When Ru<sub>2</sub>Ta (space group I4<sub>1</sub>/amd, No. 141) is calculated with PET-OMat-S (machine-learned potential), the elastic tensor component C<sub>44</sub> is 93.09 GPa, the isotropic Poisson ratio (VRH) is 0.349, the longitudinal sound velocity v<sub>l</sub> (polycrystalline) is 5.115 km s⁻¹, the transverse elastic wave velocity in the polycrystal is 2.466 km s⁻¹ and the θ<sub>D</sub> from the mean sound velocity is 332.8 K.
We ran SevenNet-l3i5+D3(BJ) (machine-learned potential) on LaSc2AlO6 (space group R3) and found that its elastic tensor component C<sub>44</sub> is 68.13 GPa, its isotropic Poisson ratio (VRH) is 0.294, its longitudinal sound velocity v<sub>l</sub> (polycrystalline) is 7.328 km s⁻¹, its transverse elastic wave velocity in the polycrystal is 3.955 km s⁻¹ and its θ<sub>D</sub> from the mean sound velocity is 581.4 K.
We ran PET-OMat-S (machine-learned potential) on NSb<sub>2</sub>Sr<sub>4</sub> (space group I4/mmm, No. 139) and found that its elastic tensor component C<sub>44</sub> is 15.67 GPa, its isotropic Poisson ratio (VRH) is 0.291, its longitudinal sound velocity v<sub>l</sub> (polycrystalline) is 3.736 km s⁻¹, its transverse elastic wave velocity in the polycrystal is 2.028 km s⁻¹ and its θ<sub>D</sub> from the mean sound velocity is 212.7 K.
We ran SevenNet-0 (machine-learned potential) on CsPbTlBr6 (space group P312) and found that its elastic tensor component C<sub>44</sub> is 4.60 GPa, its isotropic Poisson ratio (VRH) is 0.315, its longitudinal sound velocity v<sub>l</sub> (polycrystalline) is 2.253 km s⁻¹, its transverse elastic wave velocity in the polycrystal is 1.171 km s⁻¹ and its θ<sub>D</sub> from the mean sound velocity is 109.3 K.
When AlTi<sub>2</sub>Zn (space group P4/mmm, No. 123) is calculated with PET-OMat-S (machine-learned potential), the elastic tensor component C<sub>44</sub> is 98.73 GPa, the isotropic Poisson ratio (VRH) is 0.287, the longitudinal sound velocity v<sub>l</sub> (polycrystalline) is 5.967 km s⁻¹, the transverse elastic wave velocity in the polycrystal is 3.262 km s⁻¹ and the θ<sub>D</sub> from the mean sound velocity is 431.2 K.
We ran MACE-MPA-0 (machine-learned potential) on Al<sub>5</sub>Ni<sub>4</sub>Rh (space group P4/mmm, No. 123) and found that its elastic tensor component C<sub>44</sub> is 112.6 GPa, its isotropic Poisson ratio (VRH) is 0.307, its longitudinal sound velocity v<sub>l</sub> (polycrystalline) is 6.643 km s⁻¹, its transverse elastic wave velocity in the polycrystal is 3.505 km s⁻¹ and its θ<sub>D</sub> from the mean sound velocity is 505.0 K.
When Ca2AgIn (space group Fm-3m) is calculated with r²SCAN, the elastic tensor component C<sub>44</sub> is 32.84 GPa, the isotropic Poisson ratio (VRH) is 0.292, the longitudinal sound velocity v<sub>l</sub> (polycrystalline) is 3.725 km s⁻¹, the transverse elastic wave velocity in the polycrystal is 2.020 km s⁻¹ and the θ<sub>D</sub> from the mean sound velocity is 224.2 K.
When AlAs<sub>4</sub>In<sub>5</sub>P<sub>2</sub> (space group P3m1, No. 156) is calculated with MACE-MPA-0 (machine-learned potential), the elastic tensor component C<sub>44</sub> is 22.69 GPa, the isotropic Poisson ratio (VRH) is 0.315 and the empirically predicted hardness H<sub>V</sub> is 3.820 GPa.
We ran PET-OMat-S (machine-learned potential) on In3CuAl3Ge2 (space group P-62m) and found that its elastic tensor component C<sub>44</sub> is 24.82 GPa, its highest phonon frequency at q = 0 for the cell used in the calculation is 253.6 1/cm, its isotropic Poisson ratio (VRH) is 0.329, its longitudinal sound velocity v<sub>l</sub> (polycrystalline) is 3.775 km s⁻¹, its transverse elastic wave velocity in the polycrystal is 1.907 km s⁻¹ and its θ<sub>D</sub> from the mean sound velocity is 235.0 K.
We ran Stillinger-Weber (force field) on wurtzite cadmium(II) telluride and found that its elastic tensor component C<sub>44</sub> is 18.21 GPa, its isotropic Poisson ratio (VRH) is 0.298, its longitudinal sound velocity v<sub>l</sub> (polycrystalline) is 3.436 km s⁻¹, its transverse elastic wave velocity in the polycrystal is 1.844 km s⁻¹ and its θ<sub>D</sub> from the mean sound velocity is 189.3 K. Measurements on CdTe (F-43m) find a Debye temperature of 160 K (calorimetric, limit T to 0 K). Measurements on CdTe (zincblende, F-43m) find a Poisson's ratio of 0.41, a longitudinal speed of sound of 3.4 km/s (300 K) and a transverse speed of sound of 1.7 km/s (300 K).
When Ag<sub>3</sub>As<sub>2</sub>Cs<sub>2</sub>Rb (space group R-3m, No. 166) is calculated with PET-MAD-S 1.6+D3(BJ) (machine-learned potential), the elastic tensor component C<sub>44</sub> is 6.92 GPa, the highest phonon frequency at q = 0 for the cell used in the calculation is 232.0 1/cm, the Cs<sub>3</sub>Ag<sub>3</sub>As<sub>2</sub>–Rb<sub>3</sub>Ag<sub>3</sub>As<sub>2</sub> mixing energy (R-3m endmembers as reference) is 26.11 meV/atom, the isotropic Poisson ratio (VRH) is 0.386, the longitudinal sound velocity v<sub>l</sub> (polycrystalline) is 2.340 km s⁻¹ and the transverse elastic wave velocity in the polycrystal is 1.010 km s⁻¹.
When TaCo8 (space group I4/mmm) is calculated with EAM (force field), the elastic tensor component C<sub>44</sub> is 102.5 GPa, the isotropic Poisson ratio (VRH) is 0.339, the longitudinal sound velocity v<sub>l</sub> (polycrystalline) is 5.200 km s⁻¹, the transverse elastic wave velocity in the polycrystal is 2.566 km s⁻¹ and the θ<sub>D</sub> from the mean sound velocity is 377.1 K.
When Zr12AlGaO2 (space group R-3) is calculated with SevenNet-0 (machine-learned potential), the elastic tensor component C<sub>44</sub> is 13.78 GPa, the highest phonon frequency at q = 0 for the cell used in the calculation is 450.0 1/cm, the Zr<sub>6</sub>AlO–Zr<sub>6</sub>GaO mixing energy (R-3 endmembers as reference) is -2.036 meV/atom, the isotropic Poisson ratio (VRH) is 0.439, the longitudinal sound velocity v<sub>l</sub> (polycrystalline) is 4.507 km s⁻¹ and the transverse elastic wave velocity in the polycrystal is 1.492 km s⁻¹.
When CuGa<sub>2</sub>LiSe<sub>4</sub> (space group I-42m, No. 121) is calculated with PET-MAD-S 1.6 (machine-learned potential), the elastic tensor component C<sub>44</sub> is 30.81 GPa and the isotropic Poisson ratio (VRH) is 0.296.
When TaMo4CN4 (space group P3m1) is calculated with MACE-MPA-0 (machine-learned potential), the elastic tensor component C<sub>44</sub> is 123.8 GPa and the isotropic Poisson ratio (VRH) is 0.328.
When ScRuNiZn (space group F-43m) is calculated with GGA-PBEsol, the elastic tensor component C<sub>44</sub> is 76.40 GPa, the isotropic Poisson ratio (VRH) is 0.343, the longitudinal sound velocity v<sub>l</sub> (polycrystalline) is 5.358 km s⁻¹, the transverse elastic wave velocity in the polycrystal is 2.621 km s⁻¹ and the θ<sub>D</sub> from the mean sound velocity is 365.0 K.
We ran PET-MAD-S 1.6 (machine-learned potential) on BaIr4In6 (space group I-42m) and found that its elastic tensor component C<sub>44</sub> is 52.06 GPa, its isotropic Poisson ratio (VRH) is 0.312, its longitudinal sound velocity v<sub>l</sub> (polycrystalline) is 3.911 km s⁻¹, its transverse elastic wave velocity in the polycrystal is 2.046 km s⁻¹ and its θ<sub>D</sub> from the mean sound velocity is 240.9 K.
We ran N12 on RbKTlFeO4 (space group I-4) (remark: not the ground state) and found that its elastic tensor component C<sub>44</sub> is 23.34 GPa, its highest phonon frequency at q = 0 for the cell used in the calculation is 571.3 1/cm, its maximum atom-resolved spin moment is 3.625 μB, its isotropic Poisson ratio (VRH) is 0.364, its longitudinal sound velocity v<sub>l</sub> (polycrystalline) is 3.469 km s⁻¹ and its transverse elastic wave velocity in the polycrystal is 1.604 km s⁻¹.
We ran PET-OMat-S (machine-learned potential) on Co<sub>8</sub>Ni<sub>4</sub>PdPt<sub>3</sub> (space group P3m1, No. 156) and found that its elastic tensor component C<sub>44</sub> is 70.32 GPa, its highest phonon frequency at q = 0 for the cell used in the calculation is 288.2 1/cm, its NiCo<sub>2</sub>Pd–NiCo<sub>2</sub>Pt mixing energy (P3m1 endmembers as reference) is -1.155 meV/atom, its isotropic Poisson ratio (VRH) is 0.305, its longitudinal sound velocity v<sub>l</sub> (polycrystalline) is 5.212 km s⁻¹ and its transverse elastic wave velocity in the polycrystal is 2.761 km s⁻¹.
We ran PET-OMAD-S (machine-learned potential) on ScPt2Zn (space group P4/mmm) and found that its elastic tensor component C<sub>44</sub> is 61.53 GPa and its isotropic Poisson ratio (VRH) is 0.367.
When silver lanthanum double molybdate (LaAgMo<sub>2</sub>O<sub>8</sub>) (space group I-4, No. 82) is calculated with PET-OMat-S (machine-learned potential), the elastic tensor component C<sub>44</sub> is 18.06 GPa, the isotropic Poisson ratio (VRH) is 0.356, the longitudinal sound velocity v<sub>l</sub> (polycrystalline) is 4.285 km s⁻¹, the transverse elastic wave velocity in the polycrystal is 2.027 km s⁻¹ and the θ<sub>D</sub> from the mean sound velocity is 279.0 K.
We ran MACE-MPA-0 (machine-learned potential) on AgIn<sub>4</sub>Zr<sub>5</sub> (space group P4/mmm, No. 123) and found that its elastic tensor component C<sub>44</sub> is 71.96 GPa, its isotropic Poisson ratio (VRH) is 0.306, its longitudinal sound velocity v<sub>l</sub> (polycrystalline) is 4.466 km s⁻¹, its transverse elastic wave velocity in the polycrystal is 2.360 km s⁻¹ and its θ<sub>D</sub> from the mean sound velocity is 281.5 K.
We ran MACE-MPA-0 (machine-learned potential) on La6IrTe2 (space group P-62m) and found that its elastic tensor component C<sub>44</sub> is 26.53 GPa, its isotropic Poisson ratio (VRH) is 0.318, its longitudinal sound velocity v<sub>l</sub> (polycrystalline) is 3.341 km s⁻¹, its transverse elastic wave velocity in the polycrystal is 1.724 km s⁻¹ and its θ<sub>D</sub> from the mean sound velocity is 184.3 K.
We ran MACE-MPA-0 (machine-learned potential) on MgNi<sub>4</sub>Pt<sub>4</sub> (space group I4/mmm, No. 139) and found that its elastic tensor component C<sub>44</sub> is 119.7 GPa, its highest phonon frequency at q = 0 for the cell used in the calculation is 334.4 1/cm, its isotropic Poisson ratio (VRH) is 0.310, its longitudinal sound velocity v<sub>l</sub> (polycrystalline) is 4.578 km s⁻¹, its transverse elastic wave velocity in the polycrystal is 2.402 km s⁻¹ and its θ<sub>D</sub> from the mean sound velocity is 334.3 K.